Calculations on a freestanding sheet of ReS6TaW with r²SCAN+rVV10 yield an electron affinity χ of 4.52 eV.
With vdW-DF3-opt2, we obtain for a sheet of AgSeO3 (space group P-1) (1 layer) an electron affinity χ of 6.19 eV.